First-principles data

Fe3Co2 intermetallic (Fmmm, No. 69) (-1% biaxial strain in the (100) plane) was studied in MACE-MPA-0 (machine-learned potential), where its strain energy per atom equals 1.313 meV per atom and its average in-plane stress (σxx + σyy)/2 (tensile > 0) equals -1.767 GPa.
ordered Ba0.5Sr0.5F2 (P4/mmm, No. 123) (+1% biaxial strain in the (100) plane) was studied in PBE, where its strain energy per atom equals 1.167 meV per atom and its average in-plane stress (σxx + σyy)/2 (tensile > 0) equals 0.970 GPa.
Within PET-OMAD-S (machine-learned potential), a two-dimensional crystal of zirconium telluride (ZrTe2) (+3% biaxial strain in its plane) is found to have a strain energy per atom of 10.58 meV per atom and an average in-plane stress (tensile positive) of 1.237 N/m.
Within PET-OMAD-S (machine-learned potential), ordered Ga0.5Al0.5As0.5Sb0.5 (R3m, No. 160) (+2.4% biaxial strain in the (0001) plane, other dimensions held) is found to have a strain energy per atom of 11.71 meV per atom and an average in-plane stress (σxx + σyy)/2 (tensile > 0) of 2.845 GPa.
CuBr-IV (+2.25% biaxial strain in the (001) plane) was studied in r2SCAN+D3(BJ), where its strain energy per atom equals 2.463 meV per atom and its average in-plane stress (σxx + σyy)/2 (tensile > 0) equals 0.898 GPa.
LiMg (P-6m2) (-0.75% biaxial strain in the (10-10) plane) was studied in MEAM (force field), where its strain energy per atom equals 0.190 meV per atom and its average in-plane stress (σxx + σyy)/2 (tensile > 0) equals -0.203 GPa.
ordered SnS0.25Se0.5Te0.25 (Pmmm, No. 47) (+2.25% shear strain between [001] and [010]) was studied in SevenNet-0 (machine-learned potential), where its strain energy per atom equals -0.187 meV per atom and its shearing stress equals 0.039 GPa.
Pt3Al7 intermetallic (Im-3m, No. 229) (-3% biaxial strain in the (110) plane) was studied in LDA (remark: doubtful), where its strain energy per atom equals 20.06 meV per atom.
SnSi6Ge7 (C2) (+0.5% biaxial strain in the (100) plane) was studied in PET-OMAD-S (machine-learned potential), where its strain energy per atom equals 0.415 meV per atom and its average in-plane stress (σxx + σyy)/2 (tensile > 0) equals 0.601 GPa.
zinc-blende ZnO (+3% uniaxial strain along [111], other dimensions held) was studied in PBEsol, where its strain energy per atom equals 7.186 meV per atom and its σ_uniaxial (tensile > 0) equals 6.771 GPa.
vanadium niobium oxide (VNbO4) (Pmmm, No. 47) (+1% biaxial strain in the (001) plane) was studied in SevenNet-l3i5 (machine-learned potential), where its strain energy per atom equals 2.899 meV per atom and its average in-plane stress (σxx + σyy)/2 (tensile > 0) equals 3.929 GPa.
cubic SrTiO3 (Pm-3m) (+2% biaxial strain in the (111) plane) was studied in RPBE, where its strain energy per atom equals 10.22 meV per atom and its average in-plane stress (σxx + σyy)/2 (tensile > 0) equals 6.290 GPa.
Within PET-OMAD-S (machine-learned potential), ordered Sn0.8Ge0.2S0.6Te0.4 (R3m, No. 160) (-0.5% biaxial strain in the (0001) plane) is found to have a strain energy per atom of 0.208 meV per atom and an average in-plane stress (σxx + σyy)/2 (tensile > 0) of -0.282 GPa.
Within rigid-ion Morse (force field), ordered CaMg0.5Zn1.5O3 (R3, No. 146) (-3% biaxial strain in the (0001) plane, other dimensions held) is found to have a strain energy per atom of 16.66 meV per atom and an average in-plane stress (σxx + σyy)/2 (tensile > 0) of -6.917 GPa.
Within MACE-MPA-0 (machine-learned potential), Cd2HgF6 (P-3m1) (+1.5% biaxial strain in the (0001) plane) is found to have a strain energy per atom of 1.249 meV per atom and an average in-plane stress (σxx + σyy)/2 (tensile > 0) of 0.906 GPa.
Within PET-OMAD-S (machine-learned potential), cubic BaSnO3 (-1.2% biaxial strain in the (110) plane) is found to have a strain energy per atom of 3.983 meV per atom and an average in-plane stress (σxx + σyy)/2 (tensile > 0) of -3.868 GPa.
orthorhombic tridymite (SiO2) (C2221, No. 20) (+2% biaxial strain in the (001) plane) was studied in PET-MAD-S 1.6 (machine-learned potential), where its strain energy per atom equals 2.239 meV per atom and its average in-plane stress (σxx + σyy)/2 (tensile > 0) equals 1.314 GPa.
Within Tersoff (force field), ordered Ge0.25Si0.75 (P-4m2, No. 115) (-3% biaxial strain in the (100) plane) is found to have a strain energy per atom of 23.77 meV per atom and an average in-plane stress (σxx + σyy)/2 (tensile > 0) of -6.386 GPa.
Within PBEsol, ScInAl2N4 (P3m1) (-1% biaxial strain in the (10-10) plane) is found to have a strain energy per atom of 2.244 meV per atom and an average in-plane stress (σxx + σyy)/2 (tensile > 0) of -2.814 GPa.
yttrium gallium aluminum nitride (YGaAl4N6) (Cm, No. 8) (+1.5% biaxial strain in the (100) plane) was studied in PBEsol, where its strain energy per atom equals 4.658 meV per atom and its average in-plane stress (σxx + σyy)/2 (tensile > 0) equals 4.264 GPa.
Within SevenNet-0 (machine-learned potential), gallium niobium oxide (GaNbO4) (Pmc21, No. 26) (+2.25% shear strain between [100] and [010]) is found to have a strain energy per atom of 1.006 meV per atom and a shearing stress of 0.833 GPa.
strontium titanium tin oxide (Sr2TiSnO6) (P4/mmm, No. 123) (+4.5% shear strain between [110] and [001]) was studied in PBE, where its strain energy per atom equals 7.618 meV per atom and its shearing stress equals 4.151 GPa.
Within GFN1-xTB (tight binding), ordered In0.5Ga0.5N (P3m1, No. 156) (+1.2% uniaxial strain along [0001]) is found to have a strain energy per atom of 0.872 meV per atom and a σ_uniaxial (tensile > 0) of 1.589 GPa.
vanadium tungsten oxide (VWO5) (Pmm2, No. 25) (+4.5% biaxial strain in the (001) plane, other dimensions held) was studied in PET-OMat-S (machine-learned potential), where its strain energy per atom equals 60.73 meV per atom and its average in-plane stress (σxx + σyy)/2 (tensile > 0) equals 14.39 GPa.